Simulation summary

[DFT-r2SCAN] Au4Zn3Al [I4/mmm]: plasma frequency = 8.65 eV, rms Fermi velocity = 14.3 ×10⁵ m/s, resistivity times mean free path = 9.64 ×10⁻¹⁶ Ω m², lowest plasma frequency = 8.28 eV, highest plasma frequency = 8.82 eV, resistivity times mean free path along best axis = 9.29 ×10⁻¹⁶ Ω m²
[DFT-r2SCAN] CsHSi₂O₅ [Pnma, No. 62]: shear modulus = 13.8 GPa, Young's modulus = 36.0 GPa, Poisson ratio = 0.30, density = 3.16 g/cm³, hydrostatic bulk modulus = 29.4 GPa, universal anisotropy index = 1.2
[r2SCAN+rVV10] TlBr₂F [C2/m, No. 12] (remark: elastically unstable): elastic constant (C11) = 28.6 GPa, elastic constant (C12) = 20.8 GPa, elastic constant (C13) = 3.3 GPa, elastic constant (C22) = 39.7 GPa, elastic constant (C23) = 8.0 GPa, elastic constant (C33) = 13.0 GPa
[DFT-r2SCAN] FeCoGa2 [P4/mmm]: shear modulus = 76.7 GPa, Young's modulus = 196 GPa, Poisson ratio = 0.28, density = 8.63 g/cm³, hydrostatic bulk modulus = 147 GPa, universal anisotropy index = 0.37
[DFT-r2SCAN] Cs₂RbOsO₄ [C2, No. 5]: formation energy = -1.5 eV per atom
[r2SCAN+U] LaYCo₂O₆ [Pmc2₁, No. 26]: field gradient Vzz (Co) = -0.61 ×10²¹ V/m², field gradient's asymmetry (Co) = 0.70, quadrupole coupling size (Co) = 6.22 MHz, highest NQR line (Co) = 1.26 MHz
[DFT-r2SCAN] CaYZn₂Al₂ [P3̄m1, No. 164]: reflectance (450 nm) = 47 %, reflectance (550 nm) = 48 %, reflectance (633 nm) = 52 %, reflectance (650 nm) = 53 %
[r2SCAN+U] Cs₂VF₆ [Immm, No. 71]: mean Bader charge (Cs) = 0.94 e, mean Bader charge (V) = 2.42 e, mean Bader charge (F) = -0.72 e
[DFT-r2SCAN] Y3Pt4Si4 [Immm]: interband ε2 (0.5 eV) = 70, interband ε2 (0.75 eV) = 48, interband ε2 (1 eV) = 26, interband ε2 (1.25 eV) = 15, interband ε2 (1.5 eV) = 13, interband ε2 (2 eV) = 10
[DFT-r2SCAN] MgRh₆Bi₄ [P6̄m2, No. 187]: permittivity at 633 nm (ε1) = 4.4, permittivity at 633 nm (ε2) = 20
[DFT-r2SCAN] Sc₂Ir₃Si [P6₃/mmc, No. 194]: unscreened plasma energy of free electrons = 3.29 eV, least unscreened plasma energy over polarisations = 2.52 eV, lowest plasmon = 19.26 eV, sunlight absorbed by an opaque piece = 42 %, daylight through a 10 nm film = 22 %, width of hyperbolic range = 0.00 eV
[r2SCAN+U+rVV10] CrBr₂ [C2/m, No. 12]: volume = 27 Å³ per atom